{"formula": "InGaZnO₄ (amorphous)", "case": "O atom (neighbours Ga at 1.85 Å (which has 4 O), Ga at 1.88 Å (5 O), In at 2.27 Å (4 O); 2.61 Å from the defect) at an O vacancy (charge +1; the missing O was bonded to 2 In, 1 Ga and 1 Zn; nearest metals In at 2.0 Å, Zn at 2.2 Å, Ga at 2.3 Å, In at 2.8 Å and Zn at 3.2 Å)", "xc": "LAK on r2SCAN geometries", "remark": "a learned potential made the glass; it may ionize in a larger cell; this form is never the stable one in HSE06", "integrated s spin density within the atom's PAW sphere [electrons]": 0.008, "on-site p spin magnetisation within the PAW radius [electrons]": 0.033}